When interstitial Sc in amorphous Si₃N₄ (charge +1, mean over cells' lowest sites) is calculated with DFT-r2SCAN (remark: this method missed its lab check; a learned potential made the glass; the guest binds to a flaw of the glass in some cells), the d_min(Sc–X), X = any neighbouring atom is 2.05 Å.